Simulation summary

Q: What does DFT-PBE give for CoAuAs2S2 (space group P21) (-1.5% biaxial strain in the (010) plane)?
A: The lattice constant a is 5.789 Å, the lattice constant b is 5.992 Å, the lattice constant c is 5.874 Å, the density is 7.658 g/cm³, the mean distance to the nearest neighbour is 2.341 Å and the shortest distance from As to its first shell of neighbours is 2.307 Å.

Q: What does DFT-PBE give for monoclinic IrCoSi2 (space group P21, no. 4) (+1.2% uniaxial strain along [001])?
A: The lattice constant a is 4.578 Å, the lattice constant b is 4.613 Å, the lattice constant c is 4.681 Å, the density is 10.32 g/cm³, the mean distance to the nearest neighbour is 2.377 Å and the shortest distance from Si to its first shell of neighbours is 2.351 Å.

Q: What does DFT-r2SCAN give for Si3GeC2 (space group Cc) (+2.4% biaxial strain in the (001) plane)?
A: The lattice constant a is 5.948 Å, the lattice constant b is 10.33 Å, the lattice constant c is 5.723 Å, the density is 3.619 g/cm³, the mean distance to the nearest neighbour is 2.004 Å and the shortest distance from Si to its first shell of neighbours is 1.943 Å.

Task: estimate the DFT-PBE result for tetragonal VW4Si10 (space group I4/mmm, no. 139) (at 2 GPa).
Answer: lattice constant a 3.199 Å, lattice constant c 39.18 Å, density 8.838 g/cm³, mean distance to the nearest neighbour 2.576 Å, shortest distance from W to its first shell of neighbours 2.601 Å and longest distance from W to its first shell of neighbours 2.661 Å

Q: What does PBE+U give for orthorhombic RbCdCoF5 (space group Imma, no. 74)?
A: The lattice constant a is 6.413 Å, the lattice constant b is 7.711 Å and the lattice constant c is 11.54 Å.

Task: estimate the DFT-PBE result for orthorhombic Ge3Si5 (space group Cmm2, no. 35).
Answer: lattice constant a 7.880 Å, lattice constant b 7.890 Å, lattice constant c 5.576 Å, density 3.432 g/cm³, mean distance to the nearest neighbour 2.400 Å and shortest distance from Ge to its first shell of neighbours 2.425 Å

Q: What does DFT-r2SCAN give for tetragonal Ba2BiNbO6 (space group P4/mmm, no. 123) (at 7.5 GPa)?
A: The lattice constant a is 4.221 Å, the lattice constant c is 8.417 Å, the density is 7.447 g/cm³, the mean distance to the nearest neighbour is 2.221 Å, the shortest distance from Nb to its first shell of neighbours is 1.909 Å and the longest distance from Nb to its first shell of neighbours is 2.110 Å.

Q: What does DFT-PBE give for rhombohedral CdMgSn2O6 (space group R3, no. 146) (-1.2% biaxial strain in the (11-20) plane)?
A: The lattice constant a is 5.413 Å, the lattice constant c is 14.47 Å, the density is 6.314 g/cm³, the mean distance to the nearest neighbour is 2.081 Å, the shortest distance from O to its first shell of neighbours is 2.057 Å and the longest distance from O to its first shell of neighbours is 2.227 Å.

Task: estimate the DFT-PBE result for cubic LaB6 (space group Pm-3m, no. 221).
Answer: lattice constant a 4.154 Å, density 4.721 g/cm³ and mean distance to the nearest neighbour 1.859 Å
Experiment gives it a = 4.15 Å (D2_1 (CaB6 type)) and a density of 4.73 g/cm³.

Q: What does DFT (LDA) give for cubic diamond (C) (at 1.5 GPa)?
A: The lattice constant a is 3.529 Å, the density is 3.632 g/cm³, the mean distance to the nearest neighbour is 1.528 Å and the mean distance from the C site to its 4 nearest neighbours is 1.528 Å.
In experiments on C (diamond, Fd-3m) at ambient pressure, a = 3.567 Å (natural diamond) and the density is 3.52 g/cm³ (natural).

Task: estimate the DFT-r2SCAN result for MgZn3Te4 (space group Amm2) (-0.75% biaxial strain in the (001) plane).
Answer: lattice constant a 4.346 Å, lattice constant b 8.706 Å, lattice constant c 12.53 Å, density 5.119 g/cm³, mean distance to the nearest neighbour 2.660 Å and shortest distance from Zn to its first shell of neighbours 2.633 Å

Task: estimate the DFT-PBE result for orthorhombic TaSbO5 (space group Cmmm, no. 65) (at 20 GPa).
Answer: lattice constant a 7.487 Å, lattice constant b 8.061 Å, lattice constant c 7.432 Å, density 5.666 g/cm³ and mean distance to the nearest neighbour 1.848 Å

Q: What does r2SCAN+D3(BJ) give for monoclinic TiSnSe4 (space group P2/m, no. 10) (-3% biaxial strain in the (100) plane)?
A: The lattice constant a is 6.247 Å, the lattice constant b is 3.571 Å, the lattice constant c is 6.355 Å, the density is 5.651 g/cm³, the mean distance to the nearest neighbour is 2.580 Å and the shortest distance from Sn to its first shell of neighbours is 2.661 Å.

Q: What does DFT-PBE give for monoclinic SnSiO4 (space group P21, no. 4) (+3% uniaxial strain along [010])?
A: The lattice constant a is 5.284 Å, the lattice constant b is 5.002 Å, the lattice constant c is 7.719 Å, the density is 3.432 g/cm³, the mean distance to the nearest neighbour is 1.744 Å and the shortest distance from O to its first shell of neighbours is 1.630 Å.

Task: estimate the DFT-r2SCAN result for rhombohedral PbIn2ZrO6 (space group R32, no. 155).
Answer: lattice constant a 5.794 Å, lattice constant c 14.02 Å, density 7.630 g/cm³, mean distance to the nearest neighbour 2.090 Å, shortest distance from Pb to its first shell of neighbours 2.377 Å and longest distance from Pb to its first shell of neighbours 2.377 Å

Q: What does DFT-r2SCAN give for a two-dimensional (2D) nanosheet of In4Se3S?
A: The lattice constant a is 3.998 Å, the lattice constant b is 6.919 Å, the mean distance to the nearest neighbour is 2.606 Å and the height between the outermost atoms is 5.372 Å.